First-principles data

| compound | space group | system | functional | remark | formation energy [eV] |
|---|---|---|---|---|---|
| PdNi2Si2 | P4/mbm | neutral Ni vacancy, 30-atom cell, from the pure elements | DFT-LDA | doubtful: it includes the strain energy of another functional's geometry | 1.28 |
| Sc5Ge2Te2 | Cmce | neutral Te vacancy, 36-atom cell, from the pure elements | GGA-PBEsol | - | 3.96 |
| tetragonal MgLaAgSi2 | I-4m2 | neutral silver vacancy (V_Ag), 25-atom cell, chemical potentials of the pure elements | PET-OMAD-S (machine-learned potential) | - | 1.21 |
| BaScAsO5 | C2/c | neutral O vacancy (site 2 of 3), 32-atom cell, from the pure elements | vdW-DF | doubtful: it includes the strain energy of another functional's geometry | 2.43 |
| MgZn6Se5Te2 | R3m | neutral Se vacancy (site 4 of 5), 42-atom cell, from the pure elements | GGA-PBEsol | - | 3.46 |
| monoclinic HfTi4NbN6 | Pm | neutral nitrogen vacancy (V_N) (next to 1 Hf and 5 Ti), 24-atom cell, chemical potentials of the pure elements | PET-MAD-S 1.6 (machine-learned potential) | - | 2.79 |
| tetragonal Sc2FeAg | P4/mmm | neutral silver self-interstitial (Ag_i), 32-atom cell, chemical potentials of the pure elements | OFR2 | doubtful: it includes the strain energy of another functional's geometry | 2.32 |
| rhombohedral ordered In0.5Ga0.125Al0.375Sb | R3m | neutral gallium-on-indium antisite defect (Ga_In) (site 1 of 2), 32-atom cell, chemical potentials of the pure elements | PBEsol+D3 | doubtful: it includes the strain energy of another functional's geometry | -0.02 |
| monoclinic ordered Sn0.0625Ge0.125Si0.8125 | Cm | neutral silicon vacancy (V_Si) (site 6 of 9), 32-atom cell, chemical potentials of the pure elements | DFT-LDA | doubtful: it includes the strain energy of another functional's geometry | 2.21 |
| rhombohedral B5P2As2Sb | R3m | neutral arsenic vacancy (V_As) (site 2 of 2), 30-atom cell, chemical potentials of the pure elements | r2SCAN meta-GGA | - | 5.71 |
| tetragonal PdCd | P4/mmm | neutral cadmium-on-palladium antisite defect (Cd_Pd), in the palladium-rich limit, using a cell of 32 atoms | GGA-PBEsol | - | 1.93 |
| Al5As2Sb3 | R3m | neutral As-on-Sb antisite (site 2 of 3), 40-atom cell, from the pure elements | AM05 | doubtful: it includes the strain energy of another functional's geometry | -0.63 |